Simulation summary

r²SCAN+rVV10 with HSE06 band edges predicts that cubic CdTe(110)/cubic BaS(100), fit 2 has an Ev(CdTe) - Ev(BaS) of 0.858 eV and an Ec(CdTe) - Ec(BaS) of -0.916 eV.

HSE06+SOC predicts that the InxGa1−xAs (x = 0.5)/Al0.5Ga0.5As0.5Sb0.5 heterojunction, pseudomorphic on In0.25Al0.75As(001) has an Ec(Al0.5Ga0.5As0.5Sb0.5) - Ec(In0.5Ga0.5As) of 0.838 eV, an Ev(In0.5Ga0.5As) - Ev(Al0.5Ga0.5As0.5Sb0.5) of -0.202 eV, a computed bandgap of In0.5Ga0.5As of 0.727 eV and a computed bandgap of Al0.5Ga0.5As0.5Sb0.5 of 1.36 eV.

r²SCAN+rVV10 gives hexagonal PtSb(10-11) on cubic MgO(100), fit 2 (remark: this method failed a lab check: work of separation) a W_sep of 0.879 J/m^2.

HSE06+SOC gives the InxGa1−xAs (x = 0.8125)/In0.25Al0.375Ga0.375As heterojunction, pseudomorphic on InP(001) an Ec(In0.25Al0.375Ga0.375As) - Ec(In0.8125Ga0.1875As) of 0.568 eV, an Ev(In0.8125Ga0.1875As) - Ev(In0.25Al0.375Ga0.375As) of 0.196 eV, a computed bandgap of In0.8125Ga0.1875As of 0.421 eV and a computed bandgap of In0.25Al0.375Ga0.375As of 1.19 eV.

r²SCAN+rVV10 gives cubic TiRu(111) on trigonal Ho2O2Se(0001) a shortest distance across the interface of 2.15 angstrom and an interfacial dipole of 1.09 eV.

r²SCAN+rVV10 with HSE06 band edges predicts that cubic RbCl(100)/cubic CaO(100), fit 2 has an Ev(RbCl) - Ev(CaO) of -2.13 eV and an Ec(RbCl) - Ec(CaO) of -1.15 eV.

r²SCAN+rVV10 predicts that I-43d Y2C3(100) on Fm-3m SrO(100) (remark: this method failed a lab check: work of separation) has a W_sep of 1.18 J/m^2.

HSE06+SOC gives the Al0.125Ga0.875As0.625Sb0.375/In0.4375Al0.125Ga0.4375As heterojunction, pseudomorphic on InP(001) an Ec(In0.4375Al0.125Ga0.4375As) - Ec(Al0.125Ga0.875As0.625Sb0.375) of -0.307 eV, an Ev(Al0.125Ga0.875As0.625Sb0.375) - Ev(In0.4375Al0.125Ga0.4375As) of 0.335 eV, a computed bandgap of Al0.125Ga0.875As0.625Sb0.375 of 0.809 eV and a computed bandgap of In0.4375Al0.125Ga0.4375As of 0.837 eV.

r²SCAN+rVV10 predicts that cubic Ir(100) on cubic Cu(110), fit 3 has a W_sep of 4.27 J/m^2, a shortest distance across the interface of 2.41 angstrom and a contact potential across the interface of 1.19 eV.

r2SCAN predicts that an amorphous SiO2/HfO2 gate stack with 75% Cs–25% Mo oxide dipole layer (remark: a learned potential made the glass) has a thickness gain of 4.10 angstrom and an excess energy per cation over the crystalline oxide of -1.72 eV.

r²SCAN+rVV10 with HSE06 band edges gives rhombohedral Sb2Te3(0001)/rhombohedral Zn2SiO4(21-31) an Ev(Sb2Te3) - Ev(Zn2SiO4) of 2.33 eV and an Ec(Sb2Te3) - Ec(Zn2SiO4) of -2.31 eV.

r²SCAN+rVV10 predicts that two-layer PbSb2Te4 has an interfacial normal stiffness of 30.5 GPa/nm, an interfacial shear stiffness of 17.5 GPa/nm and an interlayer gap between outermost atomic planes of 2.94 angstrom.

r²SCAN+rVV10 with HSE06 band edges gives cubic CaO(100)/tetragonal CaO2(001) an Ev(CaO) - Ev(CaO2) of 0.591 eV and an Ec(CaO) - Ec(CaO2) of 0.793 eV.

r2SCAN predicts that TaZrB4(10-12) surface (space group P6/mmm) has a workfunction of 4.28 eV.

r²SCAN+rVV10 with HSE06 band edges predicts that Fm-3m KCl(100) on Pnma MgB4(101) has an Ev(KCl) - Ev(MgB4) of -4.94 eV and an Ec(KCl) - Ec(MgB4) of 0.981 eV.

r²SCAN+rVV10 gives cubic V3Sn(100) on cubic C(100) a shortest distance across the interface of 2.20 angstrom and an interfacial dipole of -1.36 eV.